First-principles data

* CuAg₂TaSSe₃ (space group #8): AM05 (remark: doubtful: it includes the strain energy of another functional's geometry) energy of mixing from Ag3TaSSe3 and Cu3TaSSe3 in the R3m structure -7.783 meV/atom